Calculated properties

formula; symmetry; case; method; remark; result
WO3; Pm-3m; -4.5% uniaxial strain along [001]; DFT-PBEsol; without LO-TO splitting; highest Γ-point phonon frequency 799 1/cm
Ca4P2O; I4/mmm; +0.75% (110) biaxial strain; DFT (LDA); -; electron effective mass 0.26 m_e